{"compound": "Chevrel-phase Mo6US8", "method": "DFT (r2SCAN)", "density ρ [g cm⁻³]": 6.47, "energy above the lowest-energy combination of other phases [meV atom⁻¹]": -54, "E_coh [eV per atom]": 5.21, "electronic density of states at the Fermi level N(EF) [per eV per atom]": 0.42}
{"compound": "Hg2Ag2SiSeS4", "space_group": "P1", "method": "DFT (r2SCAN)", "density ρ [g cm⁻³]": 5.97, "energy above the lowest-energy combination of other phases [meV atom⁻¹]": 44, "E_coh [eV per atom]": 2.91}
{"compound": "Bi7SbO12", "space_group": "Pm", "method": "DFT (r2SCAN)", "density ρ [g cm⁻³]": 8.67, "E_coh [eV per atom]": 3.89}
{"compound": "Al5As3S3", "space_group": "Pmc21", "method": "r2SCAN+rVV10", "density ρ [g cm⁻³]": 3.03, "energy above the lowest-energy combination of other phases [meV atom⁻¹]": 31, "E_coh [eV per atom]": 4.25}